{"compound": "barium zinc nitride (Ba2ZnN2)", "space_group": "Ibam", "method": "r2SCAN+rVV10", "net moment [μB per atom]": 0.00}
{"compound": "HfZrO2(TeO3)2", "space_group": "P2_1", "method": "r2SCAN+D4", "net moment [μB per atom]": 0.00}